Calculated properties

Calculations on an As atom (bonded to 3 H, and to Ga of the surface) of intact adsorbed AsH3 on clean GaAs(110) slab (coverage 0.74 per nm²) with r²SCAN ΔSCF on r²SCAN+rVV10 geometries (remark: its lab check passed, but had no case like this; its calibration, in a metal, may not carry over) yield an As 3d5/2 core-level binding energy (CLBE, from the surface's pre-adsorption vacuum level, aligned to one measured peak) of 48.15 eV.